Simulation summary

[r²SCAN] Gd2HfO5 (space group No. 63): heat capacity per unit mass at constant volume and 298 K = 0.281 J g⁻¹ K⁻¹
[r²SCAN] SrZnO2 (space group Pnma): heat capacity per unit mass at constant volume and 298 K = 0.458 J g⁻¹ K⁻¹
[r2SCAN+rVV10] Ba6Te5Se (space group No. 12): heat capacity per unit mass at constant volume and 298 K = 0.191 J g⁻¹ K⁻¹
[r²SCAN] MgSn(BO3)2 (space group R-3): heat capacity per unit mass at constant volume and 298 K = 0.582 J g⁻¹ K⁻¹
[r2SCAN+rVV10] Ba2SrIn2As4 (space group No. 12): heat capacity per unit mass at constant volume and 298 K = 0.244 J g⁻¹ K⁻¹
[r2SCAN+rVV10] NH4Be2(BO3)F2 (space group R3): heat capacity per unit mass at constant volume and 298 K = 1.20 J g⁻¹ K⁻¹
[r²SCAN] Ba4PtTi2O10 (space group No. 64): heat capacity per unit mass at constant volume and 298 K = 0.344 J g⁻¹ K⁻¹
[r²SCAN] MgZn3Se4 (space group No. 215): heat capacity per unit mass at constant volume and 298 K = 0.350 J g⁻¹ K⁻¹